First-principles data

At the PBE+D3(BJ) level, a neutral Se-on-S antisite (site 1 of 3) in NbWS3Se (P3m1) (24-atom cell, from the pure elements) shows a defect formation energy of 0.51 eV.